Calculated properties

monoclinic Ti2TaSe6 (space group C2/m, No. 12) by r²SCAN+rVV10 -> cell parameter a 18.34 angstrom, unit-cell parameter b 3.527 angstrom, unit cell dimension c 6.156 angstrom, theoretical density 6.259 g/cc, mean nearest-neighbour distance 2.554 angstrom, conventional unit cell angle β 90.08 degrees
tetragonal Ge5SiN8 (space group I-4, No. 82) by revPBE+D3(BJ) (remark: doubtful: it includes the strain energy of another functional's geometry) -> formation enthalpy -0.24 eV atom⁻¹
monoclinic AlTiZr2Hf2N6 (space group C2, No. 5) by DFT-PBEsol -> volume 10.8 Å³/atom
(11-20) rhombohedral CdMgSSe surface (space group R3m, No. 160), 4.2 Å film by PBE+D4 -> calculated lowest direct band-gap energy E_dir 2.636 eV